DFT results

At the r2SCAN level, the Pd-Ni compound PdNi (No. 166) shows a computed band gap of 0.00 eV. At the HSE06 level, Sc4Pd3PtBi4 (P-43m) (on the lattice of Gd4Pd3PtBi4) shows a computed band gap of 0.00 eV.